{"formula": "GaP", "case": "missing phosphorus atom, charge 0, spin 1/2, about Cs symmetry, nucleus: P with 4 Ga at 2.35 to 2.37 Å, 2.35 Å from the atom with the most spin, mean of 2 alike", "xc": "HSE06", "remark": "this charge is never the stable one; the isotropic part lacks core polarization", "smallest-magnitude principal value of the ³¹P hyperfine tensor [MHz]": 65.0, "³¹P principal hyperfine coupling constant (intermediate in magnitude) [MHz]": 67.2, "³¹P principal hyperfine coupling constant (largest in magnitude) [MHz]": 102}